Calculated properties

With DFT-r2SCAN, we obtain for a Ga atom (bonded to 4 O; 2.64 Å from the defect) at interstitial H (charge +1; as a hydroxyl; nearest metals Ga at 2.5 Å, Ga at 2.6 Å, In at 2.6 Å, Ga at 2.9 Å and Zn at 3.1 Å) in amorphous InGaZnO4 (remark: such values missed their lab check; a learned potential made the glass) a C_Q(⁷¹Ga) of 19.0 MHz and an EFG tensor asymmetry of 0.67.